Compound	System	Method	Remark	Result
bare W(110)	reaction [C6H13F3NSi]* + Hf(NMe2)4 → NMe2* + [C6H13F3NSi]Hf(NMe2)3* (Hf(NMe2)4 = tetrakis(dimethylamido)hafnium) at a full inhibitor layer of (dimethylamino)dimethyl(3,3,3-trifluoropropyl)silane (bound by SiMe2(C2H4CF3)(NMe2) → SiC6H13NF3* + CH3*; 1.3 per nm²), 1.48 nm² cell, gas at 10 Pa	transition-state theory on r2SCAN+rVV10	not checked against measurements; an unconfirmed saddle; the reference layer relaxed to a lower form; with estimated vibrations	log10(ν / s⁻¹) of the reaction out of the adsorbed state at 250 °C 8.5; log10(k/s⁻¹) from the adsorbed state at 250 °C -15.0
clean copper (111) surface	reaction Ru(tmm)(CO)3 → Ru(tmm)(CO)2* + CO* (Ru(tmm)(CO)3 = tricarbonyl(trimethylenemethane)ruthenium) at a full inhibitor layer of thiophene (bound by thiophene → C4H3S* + ½ H2; 4.7 per nm²), less one molecule per cell,, 1.48 nm² supercell, gas pressure 10 Pa	transition-state theory on r2SCAN+rVV10	not checked against measurements; from a constrained structure, not a true saddle; the inhibitors move aside, over an unknown barrier; with estimated vibrations	log10(ν / s⁻¹) of the reaction out of the adsorbed state at 250 °C 12.6; log10(k/s⁻¹) from the adsorbed state at 250 °C -6.3
(2×1) oxygen-covered Mo(110) surface (½ ML in threefold sites)	reaction [C4H9S]* + Ru(tmm)(CO)3 → [C4H9S]Ru(tmm)(CO)2* + CO (Ru(tmm)(CO)3 = tricarbonyl(trimethylenemethane)ruthenium) at a full inhibitor layer of butanethiol (bound by BuSH → C4H9S* + ½ H2; 5.0 per nm²), 1.82 nm² supercell, gas pressure 10 Pa	transition-state theory on r2SCAN+rVV10	not checked against measurements; from a constrained structure, not a true saddle; with estimated vibrations	log10(ν / s⁻¹) of the reaction out of the adsorbed state at 250 °C 12.5; log10(k/s⁻¹) from the adsorbed state at 250 °C -18.4
amorphous SiO2 with 4.1 OH per nm²	reaction AlH3(NMe3) → AlH3* + NMe3 (AlH3(NMe3) = trihydrido(trimethylamine)aluminium), 1.45 nm² cell, gas at 10 Pa	transition-state theory on r2SCAN+rVV10	this method missed its lab check on sticking probabilities; one patch of a glass that a learned potential made; the saddle may be that of another motion; the slab has a lower form	log10(ν / s⁻¹) of the reaction out of the adsorbed state at 250 °C 13.2; log10(k/s⁻¹) from the adsorbed state at 250 °C 4.6
amorphous WO3 with 4.1 OH per nm² (a model of tungsten's native oxide), carrying the product of O-H* + Mo(MeCp)(CO)2(NO) → O-Mo(CO)2(NO)* + MeCpH	reaction Mo(CO)2(NO)* + H2 → MoH(CO)2(NO)* + H* (with that H on an atom that held the fragment), 1.46 nm² cell, gas at 10 Pa	transition-state theory on r2SCAN+rVV10	not checked against measurements; a lower path may exist; includes a rearrangement of the surface; one patch of a glass that a learned potential made; the path was followed in a higher electronic state; the precursor's own reaction is doubtful; with estimated vibrations	log10(ν / s⁻¹) of the reaction out of the adsorbed state at 250 °C 15.3; log10(k/s⁻¹) from the adsorbed state at 250 °C 1.3
clean ruthenium (0001) surface	reaction [C4H7O2]* + Ru(tmm)(CO)3 → [C4H7O2]Ru(tmm)(CO)2* + CO (Ru(tmm)(CO)3 = tricarbonyl(trimethylenemethane)ruthenium) at a full inhibitor layer of butanoic acid (bound by nPrCOOH → C4H7O2* + ½ H2; 6.3 per nm²), less one molecule per cell,, 1.57 nm² supercell, gas pressure 10 Pa	transition-state theory on r2SCAN+rVV10	not checked against measurements; from a constrained structure, not a true saddle; with estimated vibrations	log10(ν / s⁻¹) of the reaction out of the adsorbed state at 250 °C 12.5; log10(k/s⁻¹) from the adsorbed state at 250 °C -38.3
bare TiN(100)	reaction LaCp3 → C15H14La* + H* (by C-H scission, on the surface's metal atoms; LaCp3 = tris(cyclopentadienyl)lanthanum) at a full inhibitor layer of butanethiol (bound by BuSH → C4H9S* + ½ H2; 5.6 per nm²), less one molecule per cell,, 1.78 nm² cell, gas at 10 Pa	transition-state theory on r2SCAN+rVV10	not checked against measurements; from a constrained structure, not a true saddle; the inhibitors move aside, over an unknown barrier; the reference layer relaxed to a lower form; with estimated vibrations	log10(ν / s⁻¹) of the reaction out of the adsorbed state at 250 °C 13.1; log10(k/s⁻¹) from the adsorbed state at 250 °C -20.4
a-HfO2 with 6.7 F/nm²	reaction HfCl4 → HfCl3* + Cl* at a full inhibitor layer of aniline (bound by aniline → aniline*; 3.3 per nm²), 1.19 nm² supercell, gas pressure 10 Pa	transition-state theory on r2SCAN+rVV10	not checked against measurements; from a constrained structure, not a true saddle; one patch of a glass that a learned potential made; the slab has a lower form; the true top may be higher; with estimated vibrations	log10(ν / s⁻¹) of the reaction out of the adsorbed state at 250 °C 11.7